DFT results

Calculations on N on O's site in wurtzite ZnO (P63mc) (charge +1, spin 1, about C1 symmetry, nucleus: Zn with 3 O at 1.92 Å and 1 N at 2.19 Å, 2.19 Å from the atom with the most spin, mean of 2 alike) with DD-PBE0 on HSE06 geometries (remark: this charge is never the stable one) yield a quadrupole coupling constant of ⁶⁷Zn of 47.1 MHz and a local spin population from Voronoi analysis of 0.052 electrons.